Calculated properties

[r2SCAN+rVV10] otherwise H-covered Si(110), band of the bend of SiH bonded to three Si (6 modes per cell) at the reacting site before the step SiHCl3(g) → SiHCl2* + Cl* (at two bonded surface atoms (bare Si and bare Si)), 1.3 nm² cell: harmonic vibrational frequency (intensity-weighted average) = 624 cm^-1, vibrational wavenumber in the harmonic approximation with hydrogen exchanged for deuterium = 465 cm^-1
[DFT (r2SCAN)] quartz (SiO₂) [#154], C_Si–Hf_Si, charge 0, C1 symmetry, local vibrational mode: the 2nd highest of 5, in a phonon gap (remark: its lab check passed, but had no case like this; the structure may be metastable in r2SCAN): ν_harm = 1010 cm^-1